Calculated properties

Task: estimate the r2SCAN+rVV10 result for a film of Mg₂Ge(110) on CuScS₂(112̄0).
Answer: ideal work of separation 1.14 J/m², shortest distance across the interface 2.38 Å and dipole-induced potential shift at the interface -0.102 eV

Task: estimate the r2SCAN+rVV10 result for Im-3m Li(110) on Cmcm LaRh(010).
Answer: ideal work of separation 1.08 J/m², shortest distance across the interface 2.82 Å and contact potential across the interface 0.466 eV

Q: What does HSE06 + spin-orbit coupling give for the junction between GaSb₀.₆₂₅As₀.₃₇₅ and In₀.₀₆₂₅Ga₀.₉₃₇₅As₀.₃₁₂₅Sb₀.₆₈₇₅, pseudomorphic on GaSb(001)?
A: The Ec(second layer) - Ec(first layer) is 0.0478 eV, the Ev(first layer) - Ev(second layer) is -0.000585 eV, the theoretical band gap Eg of the first layer is 0.254 eV and the theoretical band gap Eg of the second layer is 0.301 eV.

Q: What does r2SCAN+rVV10 give for a film of Al(100) on CaSe(100) (remark: this method failed a lab check: work of separation)?
A: The ideal work of separation is 0.559 J/m².

Task: estimate the r2SCAN+rVV10 with HSE06 band edges result for the Pb(111)/CaIn₂P₂(0001) interface (remark: this method failed a lab check: a barrier's change between two metals on one substrate).
Answer: Schottky barrier to the conduction band 1.24 eV and Schottky barrier to the valence band -0.0962 eV

Task: estimate the HSE06 with spin-orbit coupling where it matters, over all directions result for Ga₂GeSe (space group I4̄2d, #122).
Answer: electron effective mass 0.07 mₑ

Task: estimate the r2SCAN+rVV10 result for a film of PrMg(100) on PbSe(100).
Answer: shortest distance across the interface 2.87 Å and dipole-induced potential shift at the interface -1.43 eV

Task: estimate the r2SCAN+rVV10 result for a film of Ni(111) on Ag₂BaS₂(0001) (remark: this method failed a lab check: work of separation).
Answer: ideal work of separation 1.48 J/m²

Q: What does r2SCAN+rVV10 with HSE06 band edges give for Ba₂NF(0001) deposited on AgAuF₄(112)?
A: The Ev(film) - Ev(substrate) is 1.02 eV and the Ec(film) - Ec(substrate) is 0.555 eV.

Q: What does r2SCAN+rVV10 give for P3121 Te(10-10) on F-43m CdSe(110)?
A: The ideal work of separation is 0.428 J/m², the shortest distance across the interface is 3.18 Å and the dipole-induced potential shift at the interface is -0.647 eV.

Q: What does r2SCAN+rVV10 give for a film of ErAs(100) on TiN(100)?
A: The ideal work of separation is 0.925 J/m², the shortest distance across the interface is 2.53 Å and the contact potential across the interface is 1.25 eV.

Q: What does r2SCAN+rVV10 give for I4/mmm WSi2(001) on P63/mmc Mg(0001)?
A: The ideal work of separation is 2.22 J/m², the shortest distance across the interface is 2.58 Å and the contact potential across the interface is 0.797 eV.

Q: What does r2SCAN+rVV10 give for F-43m GaP(110) on R-3m RbYS2(10-11)?
A: The ideal work of separation is 0.192 J/m², the shortest distance across the interface is 3.31 Å and the dipole-induced potential shift at the interface is 0.879 eV.

Q: What does r2SCAN+rVV10 give for a film of Ta₂O₅(110) on SrTiO₃(100)?
A: The ideal work of separation is 1.75 J/m², the shortest distance across the interface is 1.78 Å and the dipole-induced potential shift at the interface is 0.102 eV.

Q: What does r2SCAN+rVV10 give for R-3m Sb2Te2Se(0001) on I41/amd TbVO4(100)?
A: The ideal work of separation is 0.316 J/m², the shortest distance across the interface is 3.13 Å and the dipole-induced potential shift at the interface is -0.163 eV.

Task: estimate the r2SCAN+rVV10 result for a film of NbGe₂(101̄1) on TlI(010).
Answer: shortest distance across the interface 2.88 Å and dipole-induced potential shift at the interface 0.514 eV